Relaxed structures from a DFT study of the etch step *YF3 + *O + HF(g) + HF(g) → *YF3-F + *O-H + HF(g) (HF splitting its H-F bond over YF3 and O, with a second HF as the proton's relay) on fluorinated bixbyite Y2O3(111), with 9.3 F per nm²

They can include metastable forms, forms that only their symmetry keeps from distorting, and reference structures, such as a clean host or a free molecule. Many lattices were held, and may come from another functional. Learned potentials proposed many of the starting structures, and made any amorphous part.

A slab (19 F, 1 H, 63 O and 48 Y atoms), relaxed in r2SCAN+rVV10 with the first 40 atoms held:
131
Lattice="14.9658 0 0 -7.4829 12.9608 0 0 0 25" pbc="T T F"
O -0.028 6.558 6
O -1.793 9.699 6
O 1.81 9.658 6.001
O 3.585 6.307 6.317
O -3.818 6.697 6.316
O 0.222 12.912 6.317
O 9.199 3.11 6.449
O 7.665 6.412 6.45
O 10.955 0.029 6.457
O 5.573 3.434 6.451
O 2.027 3.454 6.459
O 9.457 9.473 6.458
Y -0.003 8.639 6.75
Y 7.278 2.026 6.811
Y 9.565 5.29 6.811
Y 5.596 5.64 6.811
Y -1.866 5.791 6.893
Y 3.394 8.45 6.894
Y -1.538 11.675 6.894
Y 11.103 2.109 7.04
Y 3.754 2.286 7.041
Y 1.62 5.534 7.039
Y 7.582 8.562 7.041
Y -3.504 8.785 7.039
Y 1.873 11.597 7.039
Y 0.318 2.337 7.259
Y -5.621 11.512 7.259
Y 5.294 12.068 7.259
O 1.976 0.774 7.368
O 13.301 1.325 7.368
O 7.161 10.857 7.368
O 5.379 0.816 7.641
O 11.563 4.25 7.64
O 5.496 7.889 7.642
O -0.355 4.382 7.806
O 3.86 10.463 7.806
O -3.515 11.071 7.805
O -1.696 7.598 8.076
O 1.743 7.694 8.076
O -0.058 10.624 8.076
O 7.565 2.273 8.993
O 5.692 5.304 8.971
O 9.236 5.376 8.992
O 11.039 1.884 9.214
O 3.574 2.447 9.213
O 7.808 8.619 9.207
O 1.978 5.154 9.347
O -4.027 8.649 9.349
O 0.31 2.211 9.429
O -5.743 11.545 9.417
O 2.036 12.126 9.352
O 5.414 12.131 9.416
Y 2.049 0.857 9.832
Y 11.043 4.165 9.847
Y 5.826 7.449 9.819
Y 5.558 1.327 9.907
Y 13.173 1.335 9.889
Y 7.201 10.738 9.853
Y 0.002 4.373 10.008
Y -3.709 10.755 9.994
Y 3.698 10.801 10.007
Y 9.112 1.186 10.128
Y 3.938 4.471 10.119
Y 9.374 7.296 10.124
Y 7.493 4.32 10.166
Y 1.856 7.308 10.198
Y -2.093 7.706 10.194
Y 0.254 10.921 10.209
O -3.534 12.883 10.59
O -1.974 3.447 10.695
O -0.198 6.563 10.681
O 1.928 9.543 10.723
O 5.456 9.502 10.653
O -1.705 9.859 10.721
F 7.485 12.955 10.7
O 7.23 0.048 10.77
O 11.302 6.229 10.827
O 3.918 6.674 10.815
O 5.692 3.3 10.9
O 7.443 6.426 10.947
O 9.347 3.271 11.014
O 1.904 1.201 12.128
O 12.939 0.938 12.194
O 7.592 10.679 12.167
O 0.193 4.288 12.285
O -3.933 10.676 12.31
O 3.847 11.09 12.254
O 3.553 4.27 12.355
O 9.398 7.715 12.384
O 9.389 0.889 12.459
O 5.439 1.157 12.495
O 1.819 7.438 12.512
O -1.953 7.663 12.51
F 11.185 4.317 12.646
F 5.69 7.562 12.576
O 0.139 10.897 12.589
O 7.484 4.34 12.672
Y 3.652 0.003 12.797
Y 5.626 9.82 12.81
Y 0.004 0.13 12.925
Y -1.728 3.123 12.916
Y -0.071 6.455 12.935
Y 7.202 0.051 12.97
Y 5.507 3.265 13.043
Y 3.65 6.404 13.01
Y -3.725 6.569 13.025
Y 1.941 9.669 13.004
Y -1.835 9.788 12.957
Y 7.563 6.464 13.084
Y 9.278 3.239 13.154
Y 1.753 3.152 13.329
Y 9.31 9.757 13.257
H 9.35 0.841 13.513
Y 3.865 12.848 13.529
F 3.865 8.65 13.837
O -0.074 2.05 13.922
F -1.849 5.318 13.934
F 7.424 2.114 14.022
F 11.397 2.235 14.014
F -0.009 8.648 14.017
F -2.05 11.861 13.979
F -5.702 11.991 14.026
F 5.487 5.468 14.074
F 9.436 5.491 14.118
F 7.432 8.681 14.129
F 5.827 11.824 14.104
F 3.612 2.13 14.192
F 1.856 5.332 14.232
F -3.813 8.672 14.234
F 2.648 11.149 14.503
F 9.522 0.66 14.786
